{"compound": "SnGeSi2O8", "space_group": "Cmm2", "method": "HSE06", "remark": "without LO-TO splitting", "highest phonon wavenumber at q = 0 (without LO–TO splitting) [cm^-1]": 905}
{"compound": "Be4SeTe3", "space_group": "P-4m2", "method": "r²SCAN", "a [angstrom]": 3.925, "c-axis lattice parameter [angstrom]": 11.05, "ρ [g/cm3]": 4.854, "average nearest-neighbor distance [angstrom]": 2.385, "shortest Te nearest-neighbour distance [angstrom]": 2.430, "longest Te bond length in the first coordination shell [angstrom]": 2.434}